Simulation summary

Crystal; Symmetry; Case; Theory; Remark; Formation energy [eV per atom]
In5P4As; R-3m; -; DFT (LDA); doubtful: it includes the strain energy of another functional's geometry; -0.04
Ag2InBSe4; I-4; -; PBEsol+D3(BJ); doubtful: it includes the strain energy of another functional's geometry; -0.13
tetragonal Ti2MoWCo6Pt6; I-42m; -; MACE-MPA-0 (machine-learned potential); -; -0.28
orthorhombic Ca2MgTeS2; Immm; -; DFT (PBEsol); -; -1.69
orthorhombic Ca2HfZr3Ir4; C222; -; MS2; doubtful: it includes the strain energy of another functional's geometry; -0.62
tetragonal GaAlSb2; I-42d; -; BLYP; doubtful: it includes the strain energy of another functional's geometry; -0.28
tetragonal Au2PdSn; I-4m2; -; DFT (PBEsol); -; -0.22
monoclinic VSnS2Se2; Pm; -; DFT (r2SCAN); doubtful: it includes the strain energy of another functional's geometry; -0.62
trigonal Sr2NiCu3Si2; P3m1; -; SCAN+rVV10; doubtful: it includes the strain energy of another functional's geometry; -0.36
rhombohedral BiSb2Te4; R-3m; -; PET-OMat-S (machine-learned potential); doubtful: it includes the strain energy of another functional's geometry; -0.10
trigonal Zr3MoAl2N2; P3m1; -; PET-OMat-S (machine-learned potential); -; -0.91
Cu2STe; P4mm; sheet, 1 layer; DFT (LDA); doubtful: it includes the strain energy of another functional's geometry; -0.06
monoclinic BaGa4O7; C2/c; -; r²SCAN+D4; doubtful: it includes the strain energy of another functional's geometry; -2.33
hexagonal TiSe2 (titanium diselenide); P63/mmc; -; PET-OMat-S (machine-learned potential); doubtful: it includes the strain energy of another functional's geometry; -1.04
monoclinic CsRbK2Pt2Te4; C2; -; hybrid DFT (HSE06); -; -0.96
Ce2Br5; P21/m; -; DFT (r2SCAN); -; -2.27
In2BiSe4; Imma; -; hybrid DFT (HSE06); doubtful: it includes the strain energy of another functional's geometry; -0.46
orthorhombic CdHg4SeTe4; Imm2; -; mBEEF; doubtful: it includes the strain energy of another functional's geometry; -0.30
MgPb4Se5; C2/m; -; SCAN+rVV10; doubtful: it includes the strain energy of another functional's geometry; -0.71
monoclinic Ti2CoCu3Al2; Pm; -; DFT (PBEsol); -; -0.20
orthorhombic BeZnTe2; Pmn21; -; DFT (PBEsol); -; -0.36
orthorhombic Mg2NiO4; Cmmm; -; DFT (r2SCAN); -; -2.20
Sc6SiSe3S2; C2/m; -; PET-OMAD-S (machine-learned potential); -; -1.70
Zr2BN; Cmcm; -; BEEF-vdW; doubtful: it includes the strain energy of another functional's geometry; -1.23
VTa3NbC5; R3m; -; r²SCAN+SOC; doubtful: it includes the strain energy of another functional's geometry; -0.67
Sr3SeTe2; Immm; -; SevenNet-l3i5 (machine-learned potential); -; -1.84
CuAg5Sn2Sb2; Pm; -; DFT (r2SCAN); -; 0.12
orthorhombic BaZnInGa2; Imm2; -; hybrid DFT (HSE06); doubtful: it includes the strain energy of another functional's geometry; -0.41
monoclinic Tl6Cd2BiSb; Pm; -; hybrid DFT (HSE06); -; 0.04
rhombohedral Sr2MgZn; R3m; -; r²SCAN+SOC; doubtful: it includes the strain energy of another functional's geometry; -0.06
tetragonal RhCoAl2; P4/mmm; -; MACE-MPA-0 (machine-learned potential); -; -0.83
hexagonal Ca3Bi2Sb; P63/mcm; -; DFT (PBEsol); -; -0.83